DFT results

Ga3Al2P5 [Imm2], (100) surface, 7.7 Å film | PBEsol+D3(BJ) | electron affinity (EA) 4.3 eV
trigonal Ti₄CP₂N (112̄0) [P3̄m1, trigonal], film 7.8 angstroms in thickness | HSEsol | calculated bandgap 0.0 eV
orthorhombic Al₈Ir₂Mo [Immm, orthorhombic] | HSE06 hybrid DFT | D(E) averaged from about 0.4 eV below to about 0.4 eV above EF 0.185 states/eV per atom
monoclinic rubidium metaphosphate (1 0 0) [P2₁/c, monoclinic], film 11.9 angstroms in thickness | HSE06 hybrid DFT | nearest-neighbor distance averaged over all atoms 1.789 angstrom | height difference between the highest and lowest nuclei in the film 10.21 angstrom | minimum interatomic distance 1.474 angstrom
trigonal Pd₂₅Ge₉ [P3̄, trigonal], Sn_Ge defect (8-fold site), sublattice concentration 1/9 | HSE06 hybrid DFT | energy of substitution 0.1 eV
monoclinic NiCoMoSi₃ [Pm, monoclinic] | WC (remark: doubtful: it includes the strain energy of another functional's geometry) | mixing energy relative to MoNi₂Si₃ and MoCo₂Si₃ in the R3m structure 22.46 meV/atom
tetragonal Ga₂ZnCuLa (1 0 0) [I4̄m2, tetragonal], film 8.5 angstroms in thickness | HSE06 hybrid DFT | WF 3.6 eV
tetragonal AuPt₃ (1 1 0) [P4/mmm, tetragonal], film 7.9 angstroms in thickness | HSE06 hybrid DFT | calculated bandgap 0.0 eV
ScRh2PtB [P4/mmm] | r2SCAN meta-GGA | lattice parameter along the a axis 4.126 angstrom | unit cell dimension c 4.124 angstrom
hexagonal MoHf₅N₆ (101̄0) [P6̄2m, hexagonal], film 9.2 angstroms in thickness | r2SCAN meta-GGA | WF 3.9 eV
triclinic AlGaMgSe₂Te₂ [P1, triclinic], Bi_Se defect (site 1 of 2), sublattice concentration 1/10 | vdW-DF2 | net μ_spin per cell 1 μB | highest spin magnetic moment among all atomic sites 0.312 μB
monoclinic Pd₃PtP [C2/m, monoclinic], Ag_Pt defect, sublattice concentration 1/6 | r²SCAN+SOC | D(E) averaged from about 0.4 eV below to about 0.4 eV above EF 0.414 states/eV per atom
MgNi3 [P63/mmc], (0001) surface, 8.2 Å film | HSE06 hybrid DFT | magnetic moment per atom 0.5 μB/atom
monoclinic potassium dithiomolybdate [C2/c, monoclinic] | DSH | calculated widest DOS gap near the Fermi level EF 4.178 eV | calculated E_gap (HOMO-LUMO) 4.178 eV
MnRu2As [P4/mmm], neutral As-on-Mn antisite, 32-atom cell | DFT (PBEsol) | D(E) averaged from about 0.4 eV below to about 0.4 eV above EF 0.636 states/eV per atom | spin polarisation of the electronic states near the Fermi level 43.81 % | net μ_spin per cell 26.26 μB | highest spin magnetic moment among all atomic sites 3.338 μB
monoclinic In₂Fe₈Zr₅Hf [C2/m, monoclinic] | r2SCAN meta-GGA | volume 15 Å^3/atom